First-principles data

compound  space group  system  method  result
alpha-Si3N4  P31c  interstitial P  r2SCAN  shortest P–N bond length, q = +3 1.84 Å; shortest P–N bond length, q = +2 1.81 Å; shortest P–N bond length, q = +1 1.86 Å; shortest P–N bond length, q = 0 1.86 Å; shortest P–N bond length, q = -1 1.90 Å; shortest P–Si bond length, q = -3 2.17 Å
alpha-GaN  -  phosphorus interstitial defect (P_i)  DD-RSH-CAM  shortest P–N bond length, q = +3 1.71 Å; shortest P–N bond length, q = +1 1.71 Å; shortest P–N bond length, q = 0 1.61 Å; shortest P–N bond length, q = -1 1.67 Å
InAl7N8 (indium aluminum nitride)  #8  phosphorus dopant on an indium site (P_In), ordered alloy  DD-RSH-CAM  shortest P–N bond length, q = +2 1.68 Å; Δr(P) from the lattice site, q = +2 0.03 Å; shortest P–N bond length, q = 0 1.75 Å; Δr(P) from the lattice site, q = 0 0.12 Å